Computed values

1. GeSe in P63/mmc: TM N(E) within ~0.2 eV of E$_{F}$ 0.170 states/eV per atom, avg. Fermi velocity v$_{F}$ 6.167 10⁵ m/s
2. Sn3NbN in Pm-3m: revTPSS N(E) within ~0.2 eV of E$_{F}$ 0.660 states/eV per atom
3. tetragonal WMn$_{2}$Ni in No. 123: PBEsol N(E) within ~0.2 eV of E$_{F}$ 0.853 states/eV per atom, avg. Fermi velocity v$_{F}$ 3.417 10⁵ m/s, electron spin polarization in an energy window around E$_{F}$ -5.63 %, G$_{H}$ 128.3 GPa, Hill Young's modulus E$_{H}$ 333.3 GPa, c$_{11}$ 362.6 GPa
4. Pb2Hg2S3Te in Pmmm: PBEsol N(E) within ~0.2 eV of E$_{F}$ 0.291 states/eV per atom